{"compound": "the reaction Ru(cymene)(chd)* → Ru(cyclo[C(C(CH3)2)CHCHC(CH3)CHCH])(chd)* + H* on Ru(0001) precovered with 0.6 cymene per nm²", "system": "1.59 nm² cell, chd: 1,3-cyclohexadiene, cymene: p-cymene", "method": "rev-vdW-DF2", "remark": "this method missed its lab check on clean surfaces' barriers", "activation barrier from the adsorbed reactant [eV]": 0.26, "energy of the transition state less that on the clean surface, both relative to the gas [eV]": 0.35}
{"compound": "bond cleavage in TaNI2* yielding TaNI* + I* on ε-TaN(10-11) terminated by N atoms", "method": "RPBE//rev-vdW-DF2", "remark": "an earlier saddle may be higher", "activation barrier from the adsorbed reactant [eV]": 0.19}
{"compound": "reaction Mo((CH3)3CN)2(N(CH3)2)2(NH)* → Mo((CH3)3CN)2(HN(CH3)2)(N(CH3)2)N* on Mo/N-terminated β-Mo2N(001)", "method": "optB88-vdW//rev-vdW-DF2", "remark": "the same calculation in rev-vdW-DF2 missed its lab check; further bonds break past the saddle", "activation barrier from the adsorbed reactant [eV]": 0.99}
{"compound": "the reaction SiI2CH3* → CH3* + SiI2* on Si-terminated C49-TiSi2(021) (axes a < c < b)", "method": "rev-vdW-DF2", "remark": "this method missed its lab check; further bonds break past the saddle", "activation barrier from the adsorbed reactant [eV]": 1.53}
{"compound": "dissociation of adsorbed SiI2N(CH3)2 into adsorbed N(CH3)2 and SiI2 on Si-terminated hexagonal MoSi2(10-11)", "method": "RPBE//rev-vdW-DF2", "remark": "the barrier may be too low, as DFT didn't follow the whole path", "activation barrier from the adsorbed reactant [eV]": 0.35}
{"compound": "the reaction Al(C2H5)2Cl* → Al(C2H5)Cl* + C2H5* on Al/Ir-terminated IrAl(110)", "method": "optB88-vdW//rev-vdW-DF2", "remark": "the same calculation in rev-vdW-DF2 missed its lab check", "activation barrier from the adsorbed reactant [eV]": 0.04, "energy of the transition state relative to the gas-phase reactant [eV]": -2.03}
{"compound": "reaction Ru(acac)2(CO)2* → Ru(CH3C(O)CC(CH3)O)(acac)(CO)2* + H* on Al-terminated RuAl(100) precovered with 1.9 acac per nm²", "system": "1.61 nm² cell, acac: acetylacetonate", "method": "RPBE//rev-vdW-DF2", "remark": "the barrier may be too high, as the path starts above the reactants' lowest state; the reactant is unbound in this method, so this means little", "activation barrier from the adsorbed reactant [eV]": 1.47}
{"compound": "CCCCC* dissociation into CCCC* and C* on Rh(111)", "method": "r²SCAN+rVV10//rev-vdW-DF2", "remark": "the same calculation in rev-vdW-DF2 missed its lab check; the slab's lower magnetic state isn't used", "activation barrier from the adsorbed reactant [eV]": 1.11}
{"compound": "CH3I(a) → CH3(a) + I(a) on CoAl(110)-Al/Co", "method": "r²SCAN+rVV10//rev-vdW-DF2", "remark": "the same calculation in rev-vdW-DF2 missed its lab check; the energy of spin polarization is rev-vdW-DF2's; the program warned about an electronic state; the slab's lower magnetic state isn't used", "activation barrier from the adsorbed reactant [eV]": 0.58, "energy of the transition state relative to the gas-phase reactant [eV]": -0.66}
{"compound": "TiSi(210) surface reaction C2H4* → CH2CH* + H* (Si-terminated slab, cell edges b < c < a)", "method": "r²SCAN+rVV10//rev-vdW-DF2", "remark": "the same calculation in rev-vdW-DF2 missed its lab check", "activation barrier from the adsorbed reactant [eV]": 0.86, "energy of the transition state relative to the gas-phase reactant [eV]": 0.01}
{"compound": "reaction Ni(acac)* → Ni* + acac* on Ni/Si-terminated NiSi(111)", "system": "acac: acetylacetonate", "method": "optB88-vdW//rev-vdW-DF2", "remark": "the same calculation in rev-vdW-DF2 missed its lab check; the barrier may be far too high, as the path may not begin at the reactant's lowest pose", "activation barrier from the adsorbed reactant [eV]": 0.73}
{"compound": "reaction Ti(N(CH3)2)2(NH3)Cl* → Ti(N(CH3)2)2(NH3)* + Cl* on N/Ti-terminated TiN(100)", "method": "rev-vdW-DF2", "remark": "this method missed its lab check", "activation barrier from the adsorbed reactant [eV]": 0.75}
{"compound": "the reaction HF* → F* + H* on Si-terminated MnP-type RhSi(011) (axes b < a < c)", "method": "rev-vdW-DF2", "remark": "this method missed its lab check", "activation barrier from the adsorbed reactant [eV]": 0.12, "energy of the transition state relative to the gas-phase reactant [eV]": -0.19}
{"compound": "dissociation of adsorbed Al(N(CH3)2)F into adsorbed AlF and N(CH3)2 on Al-terminated Al3Ta(110)", "method": "RPBE//rev-vdW-DF2", "activation barrier from the adsorbed reactant [eV]": 1.08}
{"compound": "the reaction cyclo[C(CH2CH3)(SiCl3)CHCHCHCH]* → (EtCp)* + SiCl3* on Si-terminated NiSi2(111)", "method": "r²SCAN+rVV10//rev-vdW-DF2", "remark": "the same calculation in rev-vdW-DF2 missed its lab check", "activation barrier from the adsorbed reactant [eV]": 1.70, "energy of the transition state relative to the gas-phase reactant [eV]": 0.63}
{"compound": "N2(ads) → 2 N(ads) on Ir(111)", "method": "r²SCAN+rVV10//rev-vdW-DF2", "remark": "the same calculation in rev-vdW-DF2 missed its lab check", "activation barrier from the adsorbed reactant [eV]": 2.57, "energy of the transition state relative to the gas-phase reactant [eV]": 1.80}
{"compound": "the reaction Hf(MeCp)(NH2)* → Hf(MeCp)(NH)* + H* on Hf/N-terminated HfN(100)", "method": "r²SCAN+rVV10//rev-vdW-DF2", "remark": "the same calculation in rev-vdW-DF2 missed its lab check; the program warned about an electronic state; the barrier may be too low, as DFT didn't follow the whole path", "activation barrier from the adsorbed reactant [eV]": 0.74}
{"compound": "the reaction SiBr* → Br* + Si* on Mo(321)", "method": "rev-vdW-DF2", "remark": "this method missed its lab check; the saddle is mainly another motion than the bond's breaking", "activation barrier from the adsorbed reactant [eV]": 0.20}
{"compound": "SiCl2CH3(a) → SiClCH3(a) + Cl(a) on the Cu(111) facet", "method": "RPBE//rev-vdW-DF2", "activation barrier from the adsorbed reactant [eV]": 0.37}
{"compound": "dissociation of an adsorbed C6 chain into CCCCC* and C* on the Si-terminated NbSi2(10-12) surface", "system": "chain-C6: a chain of bare carbon atoms", "method": "rev-vdW-DF2", "remark": "this method missed its lab check; the surface itself rearranges", "activation barrier from the adsorbed reactant [eV]": 2.05}
{"compound": "reaction Co(CO)* → Co* + CO* on Si-terminated CoSi2(111) precovered with 16.1 Si per nm²", "system": "1.12 nm² cell", "method": "optB88-vdW//rev-vdW-DF2", "remark": "the same calculation in rev-vdW-DF2 missed its lab check on clean surfaces' barriers; the saddle has no imaginary mode on a rigid slab; the top lies below the separated reactants or products", "activation barrier from the adsorbed reactant [eV]": 1.81, "reverse activation barrier from the separately adsorbed products [eV]": -0.02, "energy of the transition state less that on the clean surface, both relative to the gas [eV]": 0.82}
{"compound": "reaction Sc(CH3C(O)CHC(CH2)O)(acac)2* → Sc(acac)2* + CH3C(O)CHC(CH2)O* on Al/Sc-terminated Al3Sc(111)", "system": "acac: acetylacetonate", "method": "rev-vdW-DF2", "remark": "this method missed its lab check", "activation barrier from the adsorbed reactant [eV]": 0.75}
{"compound": "the reaction CH3CH2CH2CH* → CH3CH2CH2C* + H* on Al/Rh-terminated RhAl(110)", "method": "RPBE//rev-vdW-DF2", "activation barrier from the adsorbed reactant [eV]": 0.62}
{"compound": "the reaction CCHCHCO* → CCCHCO* + H* on W(110)", "method": "r²SCAN+rVV10//rev-vdW-DF2", "remark": "the same calculation in rev-vdW-DF2 missed its lab check", "activation barrier from the adsorbed reactant [eV]": 1.24}
{"compound": "the reaction CH2OH* → HCHO* + H* on Si-terminated TaSi2(10-12)", "method": "rev-vdW-DF2", "remark": "this method missed its lab check", "activation barrier from the adsorbed reactant [eV]": 0.75}
{"compound": "Al(C2H5)3Cl(a) → Al(C2H5)2Cl(a) + C2H5(a) at the Al-terminated Al3Ti(110) surface", "method": "rev-vdW-DF2", "remark": "this method missed its lab check; an earlier saddle may be higher; only an estimate, as no saddle converged; further bonds break past the saddle", "activation barrier from the adsorbed reactant [eV]": 0.27}
{"compound": "reaction AlH(Cp)* → Al(Cp)* + H* on Al-terminated γ-TiAl(110)", "method": "r²SCAN+rVV10//rev-vdW-DF2", "remark": "the same calculation in rev-vdW-DF2 missed its lab check; the slab's lower magnetic state isn't used", "activation barrier from the adsorbed reactant [eV]": 0.56}
{"compound": "dissociation of adsorbed Si2H6 into 2 adsorbed SiH3 on the Si-terminated Mo3Si(110) surface", "method": "rev-vdW-DF2", "remark": "this method missed its lab check; an adsorbate has partly split; an earlier saddle may be higher", "activation barrier from the adsorbed reactant [eV]": 0.10}
{"compound": "reaction CO* → C* + O* on Si-terminated tetragonal WSi2(112)", "method": "rev-vdW-DF2", "remark": "this method missed its lab check; the surface itself rearranges", "activation barrier from the adsorbed reactant [eV]": 0.88, "energy of the transition state relative to the gas-phase reactant [eV]": 0.03}
{"compound": "elementary step Si(CH3)3* → Si(CH3)2* + CH3* on θ-CuAl2(001) with Al termination", "method": "RPBE//rev-vdW-DF2", "activation barrier from the adsorbed reactant [eV]": 1.08}
{"compound": "the reaction CHCHCH2O* → CCHCH2O* + H* on Co(0001)", "method": "RPBE//rev-vdW-DF2", "activation barrier from the adsorbed reactant [eV]": 0.35}
{"compound": "reaction NH2* → NH* + H* on Si-terminated ZrSi2(021) (axes c < a < b)", "method": "r²SCAN+rVV10//rev-vdW-DF2", "remark": "the same calculation in rev-vdW-DF2 missed its lab check", "activation barrier from the adsorbed reactant [eV]": 1.42}